r²SCAN+rVV10 run on trisilylamine adsorbed on hydroxylated bixbyite Y2O3(111), with 3.1 bridging OH per nm², coverage 0.52 per nm², intact finished: shortest bond from adsorbate N to surface Y = 2.86 Å, shortest bond from adsorbate H to surface Y = 2.32 Å, shortest bond from adsorbate Si to surface O = 1.75 Å, largest change in Si-H bond length on adsorption = 0.100 Å, largest change in Si-N bond length on adsorption = 0.062 Å